Simulation summary

At the PBEsol level, BaSrGa2Ge2 (P4mm) shows an energy of formation of -0.4 eV/atom. According to HSE06, La4Te2Se2HF3 (Cm) has an energy of formation of -2.7 eV/atom. According to r2SCAN+D3(BJ), BaSr3Te2Br4 (Pm) has an energy of formation of -2.4 eV/atom. At the PBEsol level, LaHgS2 (Pmma) shows an energy of formation of -1.1 eV/atom. At the N12 level, Mg2HgSSe2 (P3m1) shows an energy of formation of -0.8 eV/atom. At the r2SCAN level, Sc4As3Te (Cmmm) shows an energy of formation of -1.6 eV/atom. At the r2SCAN level, Zn7S4Se3 (R3m) shows an energy of formation of -0.9 eV/atom. According to r2SCAN, InGa7Sb8 (R3m) has an energy of formation of -0.2 eV/atom. According to PBEsol, SnSi5P8 (Pm) (remark: doubtful: the cells may differ in a second way, such as a distortion that only some of them made, so their differences needn't come from the stated change) has an energy of formation of 0.0 eV/atom. At the LDA level, NaCaAs (F-43m) shows an energy of formation of -0.9 eV/atom. At the HSE06 level, chalcopyrite ZnGeSb2 shows an energy of formation of -0.1 eV/atom. According to PBEsol, LiNiTe2 (R-3m) has an energy of formation of -0.4 eV/atom.